DFT results

orthorhombic CaTaWC (No. 38) was studied in r²SCAN, where its density ρ equals 8.89 g/cm³, its energy relative to competing phases equals 113 meV atom⁻¹, its E_coh per atom equals 6.64 eV per atom and its DOS at the Fermi level equals 0.43 per eV per atom.
Mn2CrSbS6 (C2/c) was studied in r2SCAN+rVV10, where its density ρ equals 3.89 g/cm³, its energy relative to competing phases equals 42 meV atom⁻¹, its E_coh per atom equals 3.97 eV per atom and its DOS at the Fermi level equals 0.08 per eV per atom.